First-principles data

DFT-PBEsol predicts that tetragonal zinc gallium nitride ZnGaN2 [P-4m2] has a density of electronic states g(E) within roughly 0.4 eV on either side of the Fermi level of 0.481 states/eV per atom and a highest Γ-point phonon frequency of the simulation cell of 632.8 cm⁻¹.

BEEF-vdW gives tetragonal Ti3W2Al intermetallic [P4/mmm] a density of electronic states g(E) within roughly 0.4 eV on either side of the Fermi level of 1.041 states/eV per atom.